| compound | case | functional | work function Φ [eV] |
|---|---|---|---|
| Ti3Co2Cu | (110)-oriented slab, ~8 Å thick, outermost Co replaced by Ru | DFT (r2SCAN) | 4.30 |